We ran r²SCAN+U on Ca1 Ni1 O8 Se2 [No. 148] and found that its ΔEf is -1.36 eV/atom. When Br6 Np1 Rb3 [No. 14] is calculated with r²SCAN+U, the ΔEf is -2.01 eV/atom. When Au3 Ba2 Bi1 Zn4 [No. 115] is calculated with r2SCAN, the ΔEf is -0.50 eV/atom. When Ni2VGe [P21/m] is calculated with r2SCAN, the ΔEf is -0.24 eV/atom. We ran r2SCAN on Cu9 Se8 [No. 1] and found that its ΔEf is -0.18 eV/atom. When C₃₀H₂₀Cd₃N₁₄S₁₂ [No. 2] is calculated with r²SCAN+rVV10, the ΔEf is 0.04 eV/atom. When Mn8 Nb3 V1 [No. 1] is calculated with r2SCAN, the ΔEf is 0.00 eV/atom. When Ge1 Pt1 Si1 Y2 [No. 12] is calculated with r2SCAN, the ΔEf is -1.14 eV/atom. When F8 Li1 Na1 Zn2 [No. 12] is calculated with r2SCAN, the ΔEf is -2.29 eV/atom. When YFeNiP2 [I-4m2] is calculated with r2SCAN, the ΔEf is -0.98 eV/atom. When Cs1 Hf1 Na1 O3 [No. 63] is calculated with r2SCAN, the ΔEf is -2.74 eV/atom. We ran r2SCAN on Gd4 In20 Ni11 [No. 12] and found that its ΔEf is -0.35 eV/atom.